{"compound": "Hf2ZrC2N", "space_group": "P-3m1", "system": "(10-10) surface, 8.4 Å film", "method": "DFT-PBEsol", "mean density of states in a window of roughly ±0.2 eV centred on E_F [states/eV per atom]": 0.546}
{"compound": "tetragonal TaW2Mo4", "space_group": "#107", "method": "DFT-PBEsol", "mean density of states in a window of roughly ±0.2 eV centred on E_F [states/eV per atom]": 0.396, "isotropic shear modulus μ (Hill approximation) [GPa]": 133.5, "Hill-averaged Young's modulus [GPa]": 346.1, "elastic tensor component C11 [GPa]": 504.6, "elastic tensor component C12 [GPa]": 171.9, "elastic tensor component C13 [GPa]": 174.3}
{"compound": "tetragonal RhAl8", "space_group": "#139", "method": "r²SCAN+SOC", "mean density of states in a window of roughly ±0.2 eV centred on E_F [states/eV per atom]": 0.451}
{"compound": "hexagonal SrAgIn", "space_group": "#189", "method": "hybrid DFT (HSE06)", "mean density of states in a window of roughly ±0.2 eV centred on E_F [states/eV per atom]": 0.515}
{"compound": "BaPt2In", "space_group": "P63/mmc", "system": "(10-10) surface, 4.0 Å film", "method": "hybrid DFT (HSE06)", "remark": "doubtful", "mean density of states in a window of roughly ±0.2 eV centred on E_F [states/eV per atom]": 0.629}
{"compound": "Pd5Ag4", "space_group": "I4/mmm", "system": "(100) surface, 4.2 Å film", "method": "DFT-PBEsol", "mean density of states in a window of roughly ±0.2 eV centred on E_F [states/eV per atom]": 1.265}
{"compound": "CrRh", "space_group": "Cmmm", "system": "(100) surface, 5.7 Å film", "method": "mBEEF", "mean density of states in a window of roughly ±0.2 eV centred on E_F [states/eV per atom]": 1.043}
{"compound": "(100)-oriented monoclinic CoNi4Al5 surface", "space_group": "#12", "system": "11.7 Å film", "method": "DFT-PBEsol", "mean density of states in a window of roughly ±0.2 eV centred on E_F [states/eV per atom]": 0.528}
{"compound": "monoclinic Ta3V2C5", "space_group": "#12", "method": "DFT-PBEsol", "mean density of states in a window of roughly ±0.2 eV centred on E_F [states/eV per atom]": 0.348, "isotropic shear modulus μ (Hill approximation) [GPa]": 218.3, "Hill-averaged Young's modulus [GPa]": 531.6, "Poisson's ratio from the Hill-averaged bulk and shear moduli": 0.218, "longitudinal sound velocity v_l (polycrystalline) [km s⁻¹]": 7.259, "transverse elastic wave velocity in the polycrystal [km s⁻¹]": 4.361}
{"compound": "(100)-oriented tetragonal Zn2In3 surface", "space_group": "#127", "system": "7.2 Å film", "method": "vdW-DF3-opt2", "mean density of states in a window of roughly ±0.2 eV centred on E_F [states/eV per atom]": 0.357}
{"compound": "tetragonal ordered W0.5Mo0.5Si", "space_group": "#99", "method": "optB86b-vdW", "mean density of states in a window of roughly ±0.2 eV centred on E_F [states/eV per atom]": 0.326, "average Fermi velocity [10⁵ m/s]": 4.207}
{"compound": "CaLaSi2", "system": "(001) film, about 13 Å thick (on the ordered crystal's own axes), with Sn for the outermost Si", "method": "DFT-PBEsol", "mean density of states in a window of roughly ±0.2 eV centred on E_F [states/eV per atom]": 0.500}
{"compound": "MnCoPt2Ni2", "space_group": "P2/m", "system": "(001) surface, 12.7 Å film", "method": "DFT (r2SCAN)", "mean density of states in a window of roughly ±0.2 eV centred on E_F [states/eV per atom]": 0.589, "spin polarization around the Fermi energy [%]": -40.57, "largest on-site spin moment [μB]": 3.812}
{"compound": "(10-11)-oriented rhombohedral Fe3AlGe surface", "space_group": "#166", "system": "4.2 Å film", "method": "DFT-PBEsol", "mean density of states in a window of roughly ±0.2 eV centred on E_F [states/eV per atom]": 1.020, "spin polarization around the Fermi energy [%]": -40.93, "largest on-site spin moment [μB]": 2.067}
{"compound": "(001)-oriented monoclinic CoCu2Al8 surface", "space_group": "#12", "system": "9.9 Å film", "method": "hybrid DFT (HSE06)", "mean density of states in a window of roughly ±0.2 eV centred on E_F [states/eV per atom]": 0.206}
{"compound": "(100)-oriented tetragonal MoPt3 surface", "space_group": "#139", "system": "7.7 Å film", "method": "BLYP", "mean density of states in a window of roughly ±0.2 eV centred on E_F [states/eV per atom]": 0.867}
{"compound": "NbRuCu", "space_group": "I4mm", "system": "(110) surface, 11.4 Å film", "method": "BEEF-vdW", "mean density of states in a window of roughly ±0.2 eV centred on E_F [states/eV per atom]": 0.646}
{"compound": "(101)-oriented tetragonal BaCaZn surface", "space_group": "#129", "system": "11.1 Å film", "method": "DFT (r2SCAN)", "remark": "doubtful", "mean density of states in a window of roughly ±0.2 eV centred on E_F [states/eV per atom]": 1.117}
{"compound": "hexagonal La3Rh2NiSn3", "space_group": "#189", "method": "DFT-PBEsol", "mean density of states in a window of roughly ±0.2 eV centred on E_F [states/eV per atom]": 0.577, "isotropic shear modulus μ (Hill approximation) [GPa]": 43.29, "Hill-averaged Young's modulus [GPa]": 113.6, "elastic tensor component C11 [GPa]": 147.8, "elastic tensor component C12 [GPa]": 71.75, "elastic tensor component C13 [GPa]": 77.58}
{"compound": "ScBiSe", "space_group": "P4/nmm", "system": "(110) surface, 10.8 Å film", "method": "r²SCAN+SOC", "mean density of states in a window of roughly ±0.2 eV centred on E_F [states/eV per atom]": 0.508}
{"compound": "tetragonal HfNbSn", "space_group": "#139", "method": "hybrid DFT (HSE06)", "mean density of states in a window of roughly ±0.2 eV centred on E_F [states/eV per atom]": 0.368}
{"compound": "AuCu2", "space_group": "I4/mmm", "system": "(110) surface, 8.6 Å film", "method": "WC", "mean density of states in a window of roughly ±0.2 eV centred on E_F [states/eV per atom]": 0.291}
{"compound": "NbW", "system": "(111) film, about 7 Å thick, with Mo for the outermost Nb", "method": "HLE17", "mean density of states in a window of roughly ±0.2 eV centred on E_F [states/eV per atom]": 1.012}
{"compound": "hexagonal Ti4NiGaN2", "space_group": "#187", "method": "DFT (r2SCAN)", "mean density of states in a window of roughly ±0.2 eV centred on E_F [states/eV per atom]": 0.665}